Calculated properties

[LAK] Ga₂AlN₂P (No. 156), +1% biaxial strain parallel to (11-20): near-Fermi-level density of states (DOS, window half-width ≈ 0.2 eV) = 0.047 states/eV per atom
[HSE] Cd₈S₆TeSe (No. 6): CBM effective mass = 0.15 m_0
[GGA-PBEsol] CaRhSi₅ (No. 123), fixed CaRhAl₅ cell: avg. NN distance rNN = 2.649 Å, average Si-site bond length (first coordination sphere) = 2.913 Å
[HSE] PbO2 (Pnma) (remark: doubtful): calculated smallest valence-to-conduction band gap at the same k-point = 0.830 eV